Simulation summary

Within r2SCAN meta-GGA, Cd<sub>2</sub>SeTe(110) with a Sr overlayer is found to have an interface energy of -4.01 J/m².
Within a dielectric-dependent hybrid + SOC, β-Ga1.75Al0.25O3/β-AlGa0.5In0.5O3 on β-Ga1.75Al0.25O3(010) (remark: this method failed a lab check: barrier for holes) is found to have a hole barrier from the first layer into the second of 0.082 eV.
Within r2SCAN meta-GGA, the Be/a-HfO<sub>2</sub> interface (remark: a learned potential made the glass) is found to have a work function of the parted electrode of 4.134 eV and a unrelaxed work of separation of 3.288 J/m².
Within r2SCAN+rVV10, the orthorhombic FeAl<sub>3</sub>Si<sub>2</sub>(001)/hexagonal InN(11-20) interface (remark: this method failed a lab check: work of separation) is found to have a work of separation of 3.07 J/m².
Within r2SCAN+rVV10, the AlB2-type YSi<sub>2</sub>(10-10)/monoclinic HfSe<sub>3</sub>(001) interface (remark: this method failed a lab check: work of separation) is found to have a work of separation of 0.45 J/m².
Si<sub>3</sub>Ge covered by a-Ba<sub>0.7</sub>Ta<sub>0.3</sub>O<sub>1.45</sub> was studied in dielectric-dependent PBE0 (remark: a learned potential made the glass; this method failed its lab check), where its theoretical insulator gap equals 5.110 eV.
TiSb on AlGaN2(0001) was studied in r2SCAN with HSE06 band edges (remark: this method failed its lab check), where its electron barrier equals 0.83 eV and its hole barrier equals 3.36 eV.
Within r2SCAN meta-GGA, AlGaSb<sub>2</sub>(110) with an Os overlayer is found to have an interface energy of 1.33 J/m².
the fcc Pt(111)/monoclinic ZnWO<sub>4</sub>(010) contact was studied in r2SCAN+rVV10 with HSE06 band edges (remark: this method failed a lab check: a barrier's change between two metals on one substrate), where its electron barrier equals 1.19 eV and its hole barrier equals 3.16 eV.
Within r2SCAN meta-GGA, the Fe<sub>3</sub>Ir/a-ZrO<sub>2</sub> interface (remark: a learned potential made the glass; this method failed a lab check: effective work function on HfO₂) is found to have an effective work function of 4.453 eV.
amorphous SiO2/largely crystalline HfO2 with an oxide layer of 75% Li and 25% Ga was studied in r2SCAN meta-GGA (remark: a learned potential made the glass), where its threshold shift equals -0.715 V, its added thickness equals 1.248 Å and its energy per cation from its crystalline oxide equals -0.476 eV.
the hexagonal Hf<sub>2</sub>S(0001)/hexagonal CuAlO<sub>2</sub>(10-10) interface was studied in r2SCAN+rVV10, where its shortest distance across equals 2.10 Å and its interface dipole equals 0.74 eV.